[HSE06] Si3GeSn2 in P3m1, no. 156, V_{Si}^{×} (site 6 of 6), periodic cell with 36 atoms (remark: doubtful: a label or description may not fit the structure that was computed): density of states within about 0.4 eV of the Fermi level = 0.178 states/eV per atom
[PBEsol+SOC] IrAl3 in P6_3/mmc, no. 194, Co_{Ir}, 25% Co doping: density of states within about 0.4 eV of the Fermi level = 0.249 states/eV per atom